Calculated properties

LiMnAsO₅ [P1̄, triclinic] by GGA-PBEsol => largest spin moment on one atom 2.472 μB
NiAs-type cobalt monoantimonide, (112̄0) facet, thickness t = 5.7 Å by r²SCAN (remark: doubtful) => surface energy 1.33 J/m2
Co₃PtPd [R3m, rhombohedral], (112̄0) facet, thickness t = 6.6 Å by GGA-PBEsol => mean distance to the nearest neighbour 2.421 Å, distance between the film's outermost nuclei 5.354 Å, shortest distance between two atoms 2.295 Å
BSe [Fmm2], sheet, 4 layers by revTPSS => computed band gap 2.21 eV
Sr₂LaFe₃O₉ [P3̄m1, trigonal] by r²SCAN => energy of formation -2.48 eV/atom
Ba₂Pt₆AlP [R3̄m, rhombohedral], neutral point defect Baᵢ, 30-atom host supercell by HSE => density of states within about 0.4 eV of the Fermi level 0.242 states/eV per atom
CoPtF6 [R-3], Ni substituting for Co, 1 in 4 by HSE => computed widest gap near the Fermi level 3.200 eV, computed gap between filled and empty levels 3.200 eV, net spin moment of the cell 11 μB, largest spin moment on one atom 2.773 μB
In₈P₄As₃Sb [Cm, monoclinic], point defect Cd(In) (site 7 of 8), substituted fraction x = 1/16 by GGA-PBEsol => substitution energy 0.51 eV
SrCuTeF [P4/nmm], Cl substituting for Te, 1 in 8 by r²SCAN => mean distance from the doped site to its 4 nearest neighbours 3.129 Å, change in volume per atom 3.620 %
InAl2P3 [Cc], S substituting for P (site 3 of 3), 1 in 24 by PET-MAD-S 1.6 (machine-learned potential) => substitution energy -0.62 eV
Ti₄Fe₂As₃ [Amm2, orthorhombic] by r²SCAN => density of states within about 0.4 eV of the Fermi level 0.642 states/eV per atom, spin polarisation near the Fermi level -23.49 %, shear modulus (Hill average) 80.81 GPa, Young's modulus (Hill average) 204.9 GPa, largest spin moment on one atom 2.242 μB, Poisson's ratio (Hill average) 0.268
Zr₂Mo₃Si₄ [P2₁/c, monoclinic], neutral point defect Vac(Zr), 36-site supercell, all Δμ = 0 relative to the elemental phases by HSE (remark: doubtful: it includes the strain energy of another functional's geometry) => defect formation energy 3.09 eV